1. 4H-silicon carbide [P63mc], (Mg_{Si} + S_{C}) complex, lowest-energy configuration for each charge state: DD-r2SCAN (remark: not checked against measurements) relaxation volume in charge state 0 15.5 Å3, rate of change of formation energy with (001) in-plane biaxial tensile strain at charge 0 -502 meV/%, ∂E_form/∂ε for [100] uniaxial loading with free lateral relaxation, tensile strain positive, charge 0 -200 meV/%